Q: What does DFT-r2SCAN give for Mg5Al6O14 (P-1)?
A: The bulk modulus is 186 GPa.

Task: estimate the DFT-HSE06 result for GeAs (Pbam) (temperature: 300).
Answer: lattice thermal conductivity along c at 300 K by the Boltzmann equation in HSE06 35.52 W/(m K)

Task: estimate the perturbation theory (r2SCAN) result for Ag2CdGeS4 (I-42m, tetragonal) (temperature: 900, bands: hse06, carriers: holes, doping: 19).
Answer: electronic permittivity, as AMSET was given it 6.5

Task: estimate the r2SCAN+rVV10 result for SmCuAsO (P4/nmm, tetragonal) (remark: 4f moments left out).
Answer: magnetic moment 0.00 μB per atom

Q: What does DFT-r2SCAN give for Al3AsS3 (Cm, monoclinic)?
A: The magnetic moment is 0.00 μB per atom.

Q: What does DFT-r2SCAN give for a (111)-oriented SrAcGaTiO6 surface (P21/m, monoclinic)?
A: The ionization energy is 5.76 eV.

Task: estimate the DFT-r2SCAN result for Sc2VC2 (P-3m1, trigonal).
Answer: density 4.09 g/cm³, energy above competing phases 86 meV/atom, cohesive energy 6.15 eV/atom and states at Fermi level 0.51 per eV per atom

Q: What does DFT-PBEsol give for YFe3IrAs12 (R-3, rhombohedral)?
A: The bulk modulus is 137 GPa.

Q: What does DFT-HSE06 give for Pb2ZrO6 (Pbcn, orthorhombic)?
A: The volume is 13.1 Å³ per atom.

Q: What does r2SCAN, with independent particles give for W3MoAl4B4 (Amm2, orthorhombic)?
A: The film's extinction coefficient k at 365 nm is 2.45 and the film's refractive index n at 365 nm is 4.04.

Q: What does r2SCAN+rVV10 give for Cs4Cd2GeSiTe8 (P-42m, tetragonal)?
A: The density is 5.18 g/cm³, the energy above competing phases is 5 meV/atom and the cohesive energy is 2.93 eV/atom.

Q: What does DFT-r2SCAN give for Al4Si3O12 (I-42d) (temperature: 300)?
A: The lattice thermal conductivity in its best direction at 300 K by the Boltzmann equation in r2SCAN is 23.24 W/(m K), the mean lattice thermal conductivity with one isotope of each element at 300 K by the Boltzmann equation in r2SCAN is 20.94 W/(m K), the share of the heat-carrying phonons' scattering that is by four-phonon collisions at 300 K by the Boltzmann equation in r2SCAN is 1.5 %, the free path beyond which half of the heat is carried at 300 K by the Boltzmann equation in r2SCAN is 86.2 nm, the lattice thermal conductivity along a at 300 K by the Boltzmann equation in r2SCAN is 23.24 W/(m K) and the lattice thermal conductivity along b at 300 K by the Boltzmann equation in r2SCAN is 23.24 W/(m K).

Q: What does DFT-r2SCAN give for Rb6BaHfNb6O21 (R3, rhombohedral)?
A: The bulk modulus is 109 GPa.

Task: estimate the HSE06+D3 result for MgIn2Se4 (R-3m).
Answer: calculated least direct gap 1.39 eV, density 5.19 g/cm³ and energy above competing phases -6 meV/atom

Q: What does r2SCAN with the gap of HSE06, with independent particles give for Zn2Be3Si5N10 (Pc, monoclinic)?
A: The highest principal long-wave refractive index is 2.07 and the energy of the single oscillator that stands for its dispersion is 10.8 eV.

Task: estimate the r2SCAN+U result for NbVO4 (P-421m, tetragonal).
Answer: volume 11.1 Å³ per atom